crystal & space group & system & functional & remark & result \\
\hline
zincblende ZnSe & F-43m & phosphorus at the selenium position, lowest formation energy configuration for each q & DD-r2SCAN & not checked against measurements & relaxation volume (charge 0) -3.6 Å³; slope of the formation energy with tensile biaxial strain in the (001) plane (charge 0) 12 meV/%; slope of the formation energy with tensile strain under uniaxial stress along [110] (charge 0, minimum over orientations) -8 meV/%; slope of the formation energy with tensile strain under uniaxial stress along [110] (charge 0, maximum over orientations) 20 meV/% \\
CuAl & C2/m & pair made of hydrogen at an interstitial site and a copper vacancy, Cu(4i) vacancy, first neighbor Al at 2.49 Å, β = 125° & r2SCAN meta-GGA & - & relaxation volume (240-site supercell) -2.2 Å³; distance from the defect atom to the nearest Cu atom 1.81 Å; distance from the H defect atom to the center of the vacant site 1.53 Å; Bader charge of the H defect atom -0.81 e \\
cubic GaP & - & pair made of cadmium at the gallium position and zinc at the gallium position, lowest formation energy configuration for each q & r2SCAN meta-GGA & not checked against measurements & relaxation volume (charge 0) 7.5 Å³; slope of the formation energy with tensile biaxial strain in the (001) plane (charge 0, minimum over orientations) -73 meV/%; slope of the formation energy with tensile biaxial strain in the (001) plane (charge 0, maximum over orientations) 4 meV/%; slope of the formation energy with tensile strain under uniaxial stress along [110] (charge 0, minimum over orientations) -66 meV/%; slope of the formation energy with tensile strain under uniaxial stress along [110] (charge 0, maximum over orientations) 70 meV/% \\
alpha-quartz SiO2 & - & pair made of phosphorus at the silicon position and zirconium at the silicon position, lowest formation energy configuration for each q & r2SCAN meta-GGA & not checked against measurements & relaxation volume (charge +1, Fermi level at the valence band top) 12.9 Å³; relaxation volume (charge +1, Fermi level at the conduction band bottom) 27.9 Å³; slope of the formation energy with tensile biaxial strain in the (001) plane (charge +1, Fermi level at the valence band top) -49 meV/%; slope of the formation energy with tensile strain under uniaxial stress along [100] (charge +1, Fermi level at the valence band top, minimum over orientations) -60 meV/%; slope of the formation energy with tensile strain under uniaxial stress along [100] (charge +1, Fermi level at the valence band top, maximum over orientations) 52 meV/% \\
rhombohedral LaAlO3 & R-3c & vanadium at the aluminum position, lowest formation energy configuration for each q & HSE06 hybrid DFT & rough, as the host's stress is far from linear; not checked against measurements & relaxation volume (charge +2, Fermi level at the valence band top) 2.2 Å³; relaxation volume (charge +2, Fermi level at the conduction band bottom) -0.7 Å³; slope of the formation energy with tensile biaxial strain in the (001) plane (charge +2, Fermi level at the valence band top) -40 meV/%; slope of the formation energy with tensile strain under uniaxial stress along [100] (charge +2, Fermi level at the valence band top) -9 meV/% \\
monoclinic HfO2 & P2_1/c & pair made of lanthanum at the hafnium position and copper at an interstitial site, lowest formation energy configuration for each q & r2SCAN meta-GGA & not checked against measurements & relaxation volume (charge +2, Fermi level at the valence band top) 22.6 Å³; relaxation volume (charge +2, Fermi level at the conduction band bottom) 24.4 Å³; slope of the formation energy with tensile biaxial strain in the (001) plane (charge +2, Fermi level at the valence band top) -389 meV/%; slope of the formation energy with tensile strain under uniaxial stress along [100] (charge +2, Fermi level at the valence band top) -152 meV/% \\
Cu2O & Pn-3m & pair made of magnesium at the copper position and a copper vacancy, lowest formation energy configuration for each q & DD-r2SCAN & not checked against measurements & relaxation volume (charge 0) -19.1 Å³; slope of the formation energy with tensile biaxial strain in the (001) plane (charge 0, minimum over orientations) 4 meV/%; slope of the formation energy with tensile biaxial strain in the (001) plane (charge 0, maximum over orientations) 105 meV/%; slope of the formation energy with tensile strain under uniaxial stress along [110] (charge 0, minimum over orientations) -4 meV/%; slope of the formation energy with tensile strain under uniaxial stress along [110] (charge 0, maximum over orientations) 63 meV/% \\
4H-SiC & P6_3mc & pair made of sulfur at the carbon position and vanadium at the silicon position, lowest formation energy configuration for each q & r2SCAN meta-GGA & not checked against measurements & relaxation volume (charge +2, Fermi level at the valence band top) 11.7 Å³; relaxation volume (charge +2, Fermi level at the conduction band bottom) 12.5 Å³; slope of the formation energy with tensile biaxial strain in the (001) plane (charge +2, Fermi level at the valence band top) -490 meV/%; slope of the formation energy with tensile strain under uniaxial stress along [100] (charge +2, Fermi level at the valence band top, minimum over orientations) -197 meV/%; slope of the formation energy with tensile strain under uniaxial stress along [100] (charge +2, Fermi level at the valence band top, maximum over orientations) -194 meV/% \\
α-GaN & - & pair made of beryllium at the gallium position and fluorine at an interstitial site, lowest formation energy configuration for each q & HSE06 hybrid DFT & not checked against measurements & relaxation volume (charge -1, Fermi level at the valence band top) 4.4 Å³; relaxation volume (charge -1, Fermi level at the conduction band bottom) -1.7 Å³; slope of the formation energy with tensile biaxial strain in the (001) plane (charge -1, Fermi level at the valence band top) 122 meV/%; slope of the formation energy with tensile strain under uniaxial stress along [100] (charge -1, Fermi level at the valence band top, minimum over orientations) 30 meV/%; slope of the formation energy with tensile strain under uniaxial stress along [100] (charge -1, Fermi level at the valence band top, maximum over orientations) 47 meV/% \\
zircon (ZrSiO4) & - & pair made of nitrogen at the oxygen position and an oxygen vacancy, lowest formation energy configuration for each q & r2SCAN meta-GGA & not checked against measurements & relaxation volume (charge -1, Fermi level at the valence band top) -0.3 Å³; relaxation volume (charge -1, Fermi level at the conduction band bottom) -4.7 Å³; slope of the formation energy with tensile biaxial strain in the (001) plane (charge -1, Fermi level at the valence band top) -11 meV/%; slope of the formation energy with tensile strain under uniaxial stress along [100] (charge -1, Fermi level at the valence band top, minimum over orientations) -15 meV/%; slope of the formation energy with tensile strain under uniaxial stress along [100] (charge -1, Fermi level at the valence band top, maximum over orientations) 5 meV/% \\
B1 TaC & - & tungsten at the tantalum position & RPBE & not checked against measurements & relaxation volume -1.6 Å³; slope of the formation energy with tensile biaxial strain in the (001) plane 51 meV/%; slope of the formation energy with tensile strain under uniaxial stress along [100] 22 meV/% \\
C-type Sc2O3 & - & pair made of zirconium at the scandium position and zirconium at the scandium position, lowest formation energy configuration for each q & HSE06 hybrid DFT & not checked against measurements & relaxation volume (charge -1, Fermi level at the valence band top) 8.4 Å³; relaxation volume (charge -1, Fermi level at the conduction band bottom) 7.1 Å³ \\
wurtzite AlN & P63mc & Ge on Al's site next to Zn on Al's site, in its lowest form at each charge & r2SCAN meta-GGA & the pair may not be bound; not checked against measurements & relaxation volume (charge -2, Fermi level at the valence band top) 13.5 Å³; relaxation volume (charge -2, Fermi level at the conduction band bottom) 0.0 Å³; slope of the formation energy with tensile biaxial strain in the (001) plane (charge -2, Fermi level at the valence band top) -339 meV/%; slope of the formation energy with tensile strain under uniaxial stress along [100] (charge -2, Fermi level at the valence band top, minimum over orientations) -126 meV/%; slope of the formation energy with tensile strain under uniaxial stress along [100] (charge -2, Fermi level at the valence band top, maximum over orientations) -115 meV/% \\
CoAl & Pm-3m & Br bound to the Co vacancy, Br adjacent to 8 Al and 6 Co & r2SCAN meta-GGA & run without spin, though r2SCAN would give the crystal moments; rough, from a coarse k-mesh & relaxation volume 13.7 Å³ \\
C & Fd-3m & pair made of a substitutional silicon dopant and a carbon interstitial, lowest formation energy configuration for each q & HSE06 hybrid DFT & - & relaxation volume (charge +1, Fermi level at the valence band top) 18.9 Å³; relaxation volume (charge +1, Fermi level at the conduction band bottom) 19.8 Å³; slope of the formation energy with tensile biaxial strain in the (001) plane (charge +1, Fermi level at the valence band top, minimum over orientations) -1141 meV/%; slope of the formation energy with tensile biaxial strain in the (001) plane (charge +1, Fermi level at the valence band top, maximum over orientations) -652 meV/%; slope of the formation energy with tensile strain under uniaxial stress along [110] (charge +1, Fermi level at the valence band top, minimum over orientations) -600 meV/%; slope of the formation energy with tensile strain under uniaxial stress along [110] (charge +1, Fermi level at the valence band top, maximum over orientations) -274 meV/% \\
zincblende GaAs & F-43m & pair made of tellurium at the arsenic position and a gallium vacancy, lowest formation energy configuration for each q & DD-r2SCAN & the spin is unsure & relaxation volume (charge 0) -2.0 Å³; slope of the formation energy with tensile biaxial strain in the (001) plane (charge 0, minimum over orientations) -4 meV/%; slope of the formation energy with tensile biaxial strain in the (001) plane (charge 0, maximum over orientations) 18 meV/%; slope of the formation energy with tensile strain under uniaxial stress along [110] (charge 0, minimum over orientations) -21 meV/%; slope of the formation energy with tensile strain under uniaxial stress along [110] (charge 0, maximum over orientations) 22 meV/% \\
zinc-blende AlAs & F-43m & Si on Al's site next to Si on Al's site, in its lowest form at each charge & r2SCAN meta-GGA & not checked against measurements & relaxation volume (charge 0) -5.1 Å³; slope of the formation energy with tensile biaxial strain in the (001) plane (charge 0, minimum over orientations) 10 meV/%; slope of the formation energy with tensile biaxial strain in the (001) plane (charge 0, maximum over orientations) 33 meV/%; slope of the formation energy with tensile strain under uniaxial stress along [110] (charge 0, minimum over orientations) -21 meV/%; slope of the formation energy with tensile strain under uniaxial stress along [110] (charge 0, maximum over orientations) 35 meV/% \\
diamond cubic Si & - & pair made of a substitutional sulfur dopant and a substitutional sulfur dopant, lowest formation energy configuration for each q & HSE06 hybrid DFT & - & relaxation volume (charge 0) -2.2 Å³; slope of the formation energy with tensile biaxial strain in the (001) plane (charge 0) 17 meV/%; slope of the formation energy with tensile strain under uniaxial stress along [110] (charge 0, minimum over orientations) -19 meV/%; slope of the formation energy with tensile strain under uniaxial stress along [110] (charge 0, maximum over orientations) 34 meV/% \\
rocksalt MgO & - & pair made of gallium at the magnesium position and hydrogen at an interstitial site, lowest formation energy configuration for each q & HSE06 hybrid DFT & not checked against measurements & relaxation volume (charge 0) 11.8 Å³; slope of the formation energy with tensile biaxial strain in the (001) plane (charge 0) -167 meV/%; slope of the formation energy with tensile strain under uniaxial stress along [110] (charge 0, minimum over orientations) -103 meV/%; slope of the formation energy with tensile strain under uniaxial stress along [110] (charge 0, maximum over orientations) -57 meV/% \\
TaB2 & P6/mmm & fluorine at an interstitial site, energetically preferred site, F with 1 neighboring B & r2SCAN meta-GGA & the real crystal is probably full of vacancies, unlike this ideal one; rough, from a coarse k-mesh & relaxation volume 13.2 Å³ \\
CaF2 & Fm-3m & vacancy of F next to a vacancy of F, in its lowest form at each charge & DD-r2SCAN & not checked against measurements & relaxation volume (charge +1, Fermi level at the valence band top) 2.1 Å³; relaxation volume (charge +1, Fermi level at the conduction band bottom) 13.4 Å³ \\
c-BN & - & aluminum at an interstitial site, lowest-energy structure on the migration pathway & r2SCAN meta-GGA & not checked against measurements & relaxation volume (charge +3, Fermi level at the valence band top) 16.4 Å³; relaxation volume (charge +3, Fermi level at the conduction band bottom) 18.0 Å³ \\
c-In2O3 & - & pair made of carbon at the oxygen position and tungsten at the indium position, lowest formation energy configuration for each q & HSE06 hybrid DFT & an unsure charge correction; not checked against measurements & relaxation volume (charge +3, Fermi level at the valence band top) 4.3 Å³; relaxation volume (charge +3, Fermi level at the conduction band bottom) 22.1 Å³ \\
theta-Al2O3 & - & pair made of hafnium at the aluminum position and hydrogen at an interstitial site, lowest formation energy configuration for each q & r2SCAN meta-GGA & not checked against measurements & relaxation volume (charge 0) 13.8 Å³; slope of the formation energy with tensile biaxial strain in the (001) plane (charge 0) -322 meV/%; slope of the formation energy with tensile strain under uniaxial stress along [100] (charge 0) -101 meV/% \\